monoclinic hafnium dioxide (space group P2₁/c), N-Nb pair (N_{O}–Nb_{Hf}), charge +1, spin 1/2, on the O site with 3 Hf at a mean 2.08 Å, about C1 symmetry, nucleus: Nb with 6 O at 1.92 to 2.20 Å and 1 N at 2.01 Å, part of the defect, 2.01 Å from the atom with the most spin by HSE06 (remark: transition-metal guests' couplings missed their lab check; this charge is never the stable one) => smallest-magnitude principal value of the ⁹³Nb hyperfine tensor -42.2 MHz, principal component of A(⁹³Nb) with the second-largest absolute value -47.0 MHz, ⁹³Nb principal hyperfine coupling constant of largest magnitude -53.5 MHz, core contribution to the ⁹³Nb Fermi contact term 1.43 MHz